According to DFT-r2SCAN, tetragonal Nb₂V₅Cu₃ (space group P4/mmm) has a density of 7.37 g/cm³, an energy above competing phases of 91 meV/atom, a cohesive energy of 4.74 eV/atom and a states at Fermi level of 0.78 per eV per atom.
At the DFT-r2SCAN level, orthorhombic AuInGa₂O₆ (space group Cmmm) shows a magnetic moment of 0.00 μB per atom.
At the r2SCAN+rVV10 level, Cu5BO3Se (space group P1) shows a calculated band gap of 0.00 eV.
At the DFT-r2SCAN level, the (114) face of tetragonal LaCoGe (space group I4₁md) shows a surface energy of 1.22 J/m².
According to r2SCAN+rVV10, monoclinic Ta₂S₅ (space group C2/m) has a volume of 21.5 Å³ per atom.
According to r2SCAN+rVV10, monoclinic AuSiNS (space group P2₁/c) has a density of 6.74 g/cm³, an energy above competing phases of 155 meV/atom and a cohesive energy of 4.72 eV/atom.
At the DFT-r2SCAN level, hexagonal V₄Mo₉N₁₄ (space group P6₃/m) shows a shear modulus of 232.8 GPa and a Young's modulus of 562 GPa.
At the DFT-r2SCAN level, monoclinic Pd₂InF₇ (space group P2/m) shows a formation energy of -1.88 eV per atom.
At the DFT-r2SCAN level, trigonal La₃Hf₄N₄ (space group P3̄m1) (remark: the magnetic order is undecided) shows a largest atomic moment of 0.14 μB, a magnetisation of 0.01 T, a size of the spin polarisation at Fermi level of 2 % and a lead of parallel spins over the best other order of -1.8 meV per magnetic atom.
At the DFT-r2SCAN level, Cr2OsC (space group R-3m) shows a bulk modulus of 248 GPa.
According to r2SCAN+rVV10, orthorhombic Hf₆AlP₂ (space group Pnma) has a magnetic moment of 0.00 μB per atom.
According to DFT-HSE06, AgNi3Fe2O4(BO3)2 (space group Pbam) has a calculated least direct gap of 2.01 eV, a density of 5.43 g/cm³ and an energy above competing phases of 57 meV/atom.